Calculated properties

Q: What does r2SCAN+U give for Ni₄Pt₂O₉ (P3̄c1)?
A: The saturation magnetic polarisation Js is 0.46 T and the spin polarization at the Fermi level is 100 %.

Task: estimate the r2SCAN result for LaMg2Ni3 (P6/mmm).
Answer: interband imaginary permittivity ε″ at 3 eV 13 and interband imaginary permittivity ε″ at 5 eV 5.9

Q: What does r2SCAN give for Ti3Rh4Ga (Pmma)?
A: The electric field gradient Vzz at Ga is -1.16 ×10²¹ V/m², the quadrupole asymmetry parameter for gallium is 0.27, the absolute value of eQV_zz/h at the gallium nucleus is 4.79 MHz and the highest Ga NQR frequency is 2.42 MHz.

Q: What does r2SCAN with spin–orbit coupling give for Sr₄Nb₂O₉ (P1)?
A: The valence-band spin splitting is 0.00 meV and the spin splitting ΔCB is 0.00 meV.

Q: What does r2SCAN give for TaV₅Pt₂ (P4̄m2)?
A: The shear modulus G is 111 GPa, the E is 284 GPa, the Poisson ratio is 0.27, the ρ_calc is 11.8 g cm⁻³, the incompressibility K is 209 GPa and the universal anisotropy factor AU is 0.32.

Q: What does r2SCAN give for Cu3Au2Ga2 (C2/m)?
A: The Re εr at 633 nm wavelength is -15 and the Im(ε) at 633 nm is 16.

Q: What does r2SCAN give for NiFeSe4 (P21/c)?
A: The mean atomic volume is 17.1 Å³ per atom.

Q: What does r2SCAN give for Sr₂NbWN₅ (Cmc2₁)?
A: The electron occupation of the 4d subshell per niobium atom is 3.0, the VBM-referenced center of mass of the occupied Nb 4d partial DOS is -2.71 eV, the electron occupation of the 5d subshell per tungsten atom is 3.5, the VBM-referenced center of mass of the occupied W 5d partial DOS is -3.96 eV, the electron occupation of the 2p subshell per nitrogen atom is 4.2 and the VBM-referenced center of mass of the occupied N 2p partial DOS is -2.16 eV.